First-principles data

rhombohedral intermetallic LuY2Fe6Co3 (R-3m, #166) by r2SCAN -> ΔE_f -0.09 eV atom⁻¹
MgYHgTl (F-43m), neutral Y-on-Mg antisite, 32-atom cell, from the pure elements by MACE-MPA-0+D3(BJ) (machine-learned potential) -> E_f -0.12 eV
pyrite-type PbO2 (001) surface, 5.4 Å thick layer by PBEsol+D3(BJ) -> calculated direct gap E_g,dir 0.649 eV
cubic PtPS (001) surface (P213, #198), 8.7 Å thick layer by TM -> WF 5.31 eV